According to r²SCAN+rVV10, Y<sub>6</sub>Ge<sub>2</sub>BiTe<sub>3</sub> (space group C2/m, No. 12) has a DOS-weighted average of E − E<sub>F</sub> over occupied Te 5p states of -3.95 eV. At the r²SCAN+rVV10 level, GdSr<sub>3</sub>Sb<sub>3</sub> (space group Cc, No. 9) shows a magnetization M of 0.00 μB/atom. At the r2SCAN level, Pt<sub>3</sub>Sc<sub>2</sub>Si<sub>5</sub> (space group Cmc2<sub>1</sub>, No. 36) shows a ⟨ε<sub>2</sub>^inter⟩ (800–2500 nm) of 25. At the r2SCAN level, Ba5Al5Sn (space group P-6m2) shows a plasma energy of 2.27 eV, a root-mean-square Fermi velocity of 4.85 ×10⁵ m/s, a product of electrical resistivity ρ and carrier mean free path λ of 51.1 ×10⁻¹⁶ Ω m², a minimum plasma energy ħω_p of 2.04 eV, a max. plasma freq. of 2.38 eV and a ρ × λ (best axis) of 47.9 ×10⁻¹⁶ Ω m². According to r2SCAN, Rh5Ge2Si (space group Pbam) has an average volume per atom of 13.8 A^3/atom. At the r2SCAN level, Ga<sub>2</sub>CuRh<sub>4</sub>Cr (space group P4/mmm, No. 123) shows a V<sub>zz</sub>(Cr) of 0.15 ×10²¹ V/m², an EFG asymmetry parameter η at the Cr site of 0.59, an absolute value of the nuclear quadrupole coupling constant of chromium of 0.539 MHz, a highest ν<sub>NQR</sub>(Cr) of 0.284 MHz, a V<sub>zz</sub>(Rh) of 3.43 ×10²¹ V/m² and an EFG asymmetry parameter η at the Rh site of 0.96. According to r2SCAN, Co<sub>2</sub>TaZr (space group Amm2, No. 38) has a CIE 1976 lightness of 79, a redness (a*) of 2, a yellowness (b*) of 0.00 and a C* of 2. At the HSE06 level, YAg(CO3)2 (space group C2/c) shows a theoretical minimum direct band gap of 4.97 eV and a theoretical band gap including spin-orbit coupling of 4.92 eV.